Simulation summary

PET-OMat-S (machine-learned potential) predicts that NbHfCN (#160) has a ΔEf of -1.13 eV/atom. DFT-LDA gives GaInAsSb (Pmm2) a ΔEf of -0.15 eV/atom. PET-MAD-S 1.6 (machine-learned potential) gives BaMg6Al2 (P4/mmm) a ΔEf of -0.09 eV/atom. DFT-LDA predicts that the calcium copper phosphide CaCuP (#194) has a ΔEf of -0.94 eV/atom.